TiCrSb (Pnma); DFT (r2SCAN); single-crystal elastic constant C44 41.5 GPa; single-crystal elastic constant C55 36.1 GPa; single-crystal elastic constant C66 70.0 GPa
triclinic C18H14CuN8 (#2); r2SCAN+rVV10; single-crystal elastic constant C45 -1.8 GPa; single-crystal elastic constant C46 -0.6 GPa; single-crystal elastic constant C56 2.7 GPa
orthorhombic B3O5Rb (#19); DFT (r2SCAN); single-crystal elastic constant C44 34.9 GPa; single-crystal elastic constant C55 17.5 GPa; single-crystal elastic constant C66 16.5 GPa
Cu2O (P21/m); DFT (r2SCAN); single-crystal elastic constant C46 37.2 GPa
hexagonal Al3PtSi2Y3 (#189); DFT (r2SCAN); single-crystal elastic constant C11 161 GPa; single-crystal elastic constant C12 69.8 GPa; single-crystal elastic constant C13 68.2 GPa; single-crystal elastic constant C33 208 GPa; single-crystal elastic constant C44 100 GPa
La2Rh3Si (R-3m); DFT (r2SCAN); single-crystal elastic constant C11 213 GPa; single-crystal elastic constant C12 69.6 GPa; single-crystal elastic constant C13 97.4 GPa; single-crystal elastic constant C33 264 GPa; single-crystal elastic constant C44 15.1 GPa; single-crystal elastic constant C14 -1.8 GPa
YZnGa (P63/mmc); DFT (r2SCAN); single-crystal elastic constant C11 186 GPa; single-crystal elastic constant C12 40.2 GPa; single-crystal elastic constant C13 48.0 GPa; single-crystal elastic constant C33 102 GPa; single-crystal elastic constant C44 69.6 GPa
orthorhombic Ge2InPt2RhY3 (#38); DFT (r2SCAN); single-crystal elastic constant C44 52.4 GPa; single-crystal elastic constant C55 59.9 GPa; single-crystal elastic constant C66 61.9 GPa
triclinic C9H15BN8 (#2); r2SCAN+rVV10; single-crystal elastic constant C45 -0.5 GPa; single-crystal elastic constant C46 1.5 GPa; single-crystal elastic constant C56 -1.2 GPa
triclinic C20H36N4O10 (#2); r2SCAN+rVV10; single-crystal elastic constant C11 37.8 GPa; single-crystal elastic constant C12 19.8 GPa; single-crystal elastic constant C13 22.9 GPa; single-crystal elastic constant C22 22.2 GPa; single-crystal elastic constant C23 13.5 GPa; single-crystal elastic constant C33 52.6 GPa
tetragonal GeHfZn (#139); DFT (r2SCAN); single-crystal elastic constant C11 203 GPa; single-crystal elastic constant C12 98.2 GPa; single-crystal elastic constant C13 63.5 GPa; single-crystal elastic constant C33 252 GPa; single-crystal elastic constant C44 37.2 GPa; single-crystal elastic constant C66 111 GPa
monoclinic Co2NiTe4 (#12); DFT (r2SCAN); single-crystal elastic constant C44 50.2 GPa; single-crystal elastic constant C55 42.3 GPa; single-crystal elastic constant C66 36.4 GPa; single-crystal elastic constant C15 -14.6 GPa; single-crystal elastic constant C25 4.6 GPa; single-crystal elastic constant C35 -7.2 GPa
monoclinic RhS3Sn (#11); r2SCAN+rVV10; single-crystal elastic constant C11 130 GPa; single-crystal elastic constant C12 41.3 GPa; single-crystal elastic constant C13 23.2 GPa; single-crystal elastic constant C22 158 GPa; single-crystal elastic constant C23 23.8 GPa; single-crystal elastic constant C33 48.6 GPa
monoclinic Lu15O24Sc (#5); DFT (r2SCAN); single-crystal elastic constant C11 269 GPa; single-crystal elastic constant C12 121 GPa; single-crystal elastic constant C13 103 GPa; single-crystal elastic constant C22 249 GPa; single-crystal elastic constant C23 122 GPa; single-crystal elastic constant C33 270 GPa
rhombohedral F6SrTi (#148); DFT (r2SCAN); single-crystal elastic constant C15 -7.5 GPa
monoclinic GeNi5 (#12); DFT (r2SCAN); single-crystal elastic constant C44 110 GPa; single-crystal elastic constant C55 70.1 GPa; single-crystal elastic constant C66 118 GPa; single-crystal elastic constant C15 40.8 GPa; single-crystal elastic constant C25 1.9 GPa; single-crystal elastic constant C35 -37.9 GPa
orthorhombic Pt3SiY4 (#25); DFT (r2SCAN); single-crystal elastic constant C11 131 GPa; single-crystal elastic constant C12 89.7 GPa; single-crystal elastic constant C13 77.4 GPa; single-crystal elastic constant C22 143 GPa; single-crystal elastic constant C23 93.2 GPa; single-crystal elastic constant C33 155 GPa
monoclinic C8H4O6U (#15); r2SCAN+rVV10; single-crystal elastic constant C44 17.0 GPa; single-crystal elastic constant C55 12.5 GPa; single-crystal elastic constant C66 7.2 GPa; single-crystal elastic constant C15 -0.9 GPa; single-crystal elastic constant C25 -10.3 GPa; single-crystal elastic constant C35 -22.6 GPa
orthorhombic PdSc2Si3 (#69); DFT (r2SCAN); single-crystal elastic constant C11 134 GPa; single-crystal elastic constant C12 52.1 GPa; single-crystal elastic constant C13 53.9 GPa; single-crystal elastic constant C22 266 GPa; single-crystal elastic constant C23 120 GPa; single-crystal elastic constant C33 265 GPa
La2Pt4AgSi3 (P-4m2); DFT (r2SCAN); single-crystal elastic constant C11 196 GPa; single-crystal elastic constant C12 99.0 GPa; single-crystal elastic constant C13 128 GPa; single-crystal elastic constant C33 204 GPa; single-crystal elastic constant C44 44.8 GPa; single-crystal elastic constant C66 11.5 GPa
triclinic Fe2LaO12Sr3Ta2 (#1); r2SCAN+U; single-crystal elastic constant C45 -1.1 GPa; single-crystal elastic constant C46 -1.9 GPa; single-crystal elastic constant C56 0.1 GPa
Ti2WSn (P4/mmm); DFT (r2SCAN); single-crystal elastic constant C11 291 GPa; single-crystal elastic constant C12 78.6 GPa; single-crystal elastic constant C13 130 GPa; single-crystal elastic constant C33 232 GPa; single-crystal elastic constant C44 130 GPa; single-crystal elastic constant C66 54.5 GPa
Bi3AsTe3 (P21/m); r2SCAN+rVV10; single-crystal elastic constant C44 14.6 GPa; single-crystal elastic constant C55 12.3 GPa; single-crystal elastic constant C66 22.6 GPa; single-crystal elastic constant C15 -1.2 GPa; single-crystal elastic constant C25 -0.1 GPa; single-crystal elastic constant C35 -4.6 GPa
orthorhombic Bi4Ca4Sr3 (#71); r2SCAN+rVV10; single-crystal elastic constant C44 12.2 GPa; single-crystal elastic constant C55 13.6 GPa; single-crystal elastic constant C66 25.4 GPa
orthorhombic FeS (#67); r2SCAN+rVV10; single-crystal elastic constant C11 126 GPa; single-crystal elastic constant C12 6.1 GPa; single-crystal elastic constant C13 15.0 GPa; single-crystal elastic constant C22 120 GPa; single-crystal elastic constant C23 16.9 GPa; single-crystal elastic constant C33 29.2 GPa
orthorhombic AuHRb (#65); r2SCAN+rVV10; single-crystal elastic constant C11 48.3 GPa; single-crystal elastic constant C12 6.9 GPa; single-crystal elastic constant C13 6.4 GPa; single-crystal elastic constant C22 41.2 GPa; single-crystal elastic constant C23 18.0 GPa; single-crystal elastic constant C33 26.0 GPa
C11H12CoN2O4 (P-1); r2SCAN+rVV10; single-crystal elastic constant C11 47.8 GPa; single-crystal elastic constant C12 12.0 GPa; single-crystal elastic constant C13 7.9 GPa; single-crystal elastic constant C22 44.9 GPa; single-crystal elastic constant C23 13.1 GPa; single-crystal elastic constant C33 28.3 GPa
Sr2SbAs2 (P4/mbm); r2SCAN+rVV10; single-crystal elastic constant C11 57.8 GPa; single-crystal elastic constant C12 55.6 GPa; single-crystal elastic constant C13 36.9 GPa; single-crystal elastic constant C33 78.2 GPa; single-crystal elastic constant C44 24.3 GPa; single-crystal elastic constant C66 25.6 GPa
triclinic PS2ScSe2 (#2); r2SCAN+rVV10; single-crystal elastic constant C11 81.1 GPa; single-crystal elastic constant C12 7.5 GPa; single-crystal elastic constant C13 11.7 GPa; single-crystal elastic constant C22 64.0 GPa; single-crystal elastic constant C23 5.4 GPa; single-crystal elastic constant C33 23.3 GPa
monoclinic Ba2F6ORu (#9); DFT (r2SCAN); single-crystal elastic constant C46 0.5 GPa
hexagonal InMgY (#189); DFT (r2SCAN); single-crystal elastic constant C11 107 GPa; single-crystal elastic constant C12 26.4 GPa; single-crystal elastic constant C13 37.8 GPa; single-crystal elastic constant C33 107 GPa; single-crystal elastic constant C44 57.0 GPa
orthorhombic Ir3Mg2Ta (#65); DFT (r2SCAN); single-crystal elastic constant C11 363 GPa; single-crystal elastic constant C12 100 GPa; single-crystal elastic constant C13 131 GPa; single-crystal elastic constant C22 354 GPa; single-crystal elastic constant C23 136 GPa; single-crystal elastic constant C33 282 GPa